Simulation summary

| formula | system | theory | remark | harmonic wavenumber of the band's lowest mode [cm-1] | harmonic wavenumber of the band's highest mode [cm-1] | harmonic wavenumber (as seen by a field normal to the surface) [cm-1] | harmonic wavenumber (as seen by a field parallel to the surface) [cm-1] |
|---|---|---|---|---|---|---|---|
| Q³ α-cristobalite SiO₂(101) surface (4.9 SiOH nm⁻²) | band of the antisymmetric C-H stretch of CH3 bonded to Si (6 modes per cell) at the reacting site before the step O-SiMe3* + WF6 → O-WF5* + SiMe3F (earlier: SiMe3(NMe2) binds at O-H and loses NMe2 as HNMe2), 1.6 nm² per periodic cell | r2SCAN+rVV10 | such values missed their lab check in r2SCAN+rVV10 | 3089 | 3098 | 3097 | 3091 |